Computed values

2H-SiC, initialized in the wurtzite phase by PET-OMAD-S+D3(BJ) (machine-learned potential) -> formation energy -0.31 eV/atom [measured: SiC (3C, F-43m): formation enthalpy = -62.7 kJ/mol, or -0.325 eV/atom (298 K)]
PbPS₃, nanosheet by PBEsol -> formation energy -0.40 eV/atom
ordered W₀.₂₅Mo₀.₇₅S₂ (Pmm2) by PET-OMat-S+D3(BJ) (machine-learned potential) -> formation energy -1.00 eV/atom
SnS₂O₆ (Pa3̄) by PBE -> formation energy -1.21 eV/atom
Al₂CdSe₂Te₂ (P1) by PBEsol -> formation energy -0.54 eV/atom
InGaTe2 (P-6m2) by PBE+D3 -> formation energy -0.37 eV/atom
AlBiLa₂O₆ (P4/mmm) by PBE (remark: doubtful: it includes the strain energy of another functional's geometry) -> formation energy -2.18 eV/atom
CdMg₆O₇ (R3̄m) by PBEsol -> formation energy -2.50 eV/atom
PdCo₂ (P3̄m1) by SCAN -> formation energy 0.05 eV/atom
B4PAsSb2 (Cm) by PET-OMAD-S (machine-learned potential) -> formation energy 0.13 eV/atom
MnYF₆ (P4₂/mcm) by PBE+U -> formation energy -3.56 eV/atom
Zr₂HfS₆ (I4/mmm) by PBE -> formation energy -1.25 eV/atom